| crystal | space group | system | theory | remark | surface energy [J/m²] |
|---|---|---|---|---|---|
| Cu₃Ge(0001) slab | No. 194 | t_film = 12.5 Å | PBEsol+D3(BJ) | doubtful: it includes the strain energy of another functional's geometry | 1.99 |